(As₂H₄)(H₂S)₆(As₄S₄)₄ [P1̄]
functional: DD-RSH-CAM with spin-orbit coupling
calculated band gap E_g: 3.55 eV

B₂SeS [P1̄]
functional: hybrid DFT (HSE06)
calculated direct band gap: 3.75 eV
calculated band gap including spin-orbit coupling: 3.53 eV
density: 3.10 g/cc
formation energy with respect to competing phases: 6 meV per atom

Co₈(TeO₄)(SO₄)₇ [Cmm2]
functional: r²SCAN+U
density: 4.03 g/cc
formation energy with respect to competing phases: 34 meV per atom

CdAl₄As₂S₄ [C222]
functional: hybrid DFT (HSE06)
calculated band gap E_g: 2.55 eV

Cs6Rb8Si4Te3F24 [R-3m]
functional: DFT (r2SCAN)
volume per atom: 25.2 A^3/atom

CaMg2Pd9 [R-3]
functional: DFT (r2SCAN)
volume per atom: 15.9 A^3/atom

Ra5Sb4Te3 [P-3m1]
functional: r²SCAN+rVV10
calculated band gap E_g: 0.00 eV

Ti₁₀O₁₉ [C2/m]
functional: DFT (PBEsol)
volume per atom: 11.1 A^3/atom

K₂PtAs₂ [Cmcm]
functional: hybrid DFT (HSE06)
calculated direct band gap: 0.87 eV
calculated band gap including spin-orbit coupling: 0.86 eV

ThCo₅ [P6/mmm]
functional: r²SCAN, from the Fermi surface
mean plasma frequency: 3.42 eV

BaCuScS₃ [Cmcm]
functional: DFT (r2SCAN)
shear modulus G: 39 GPa
modulus of elasticity: 98 GPa

RbAuO₂ [Cmcm]
functional: G0W0 with spin-orbit coupling
calculated band gap E_g: 4.11 eV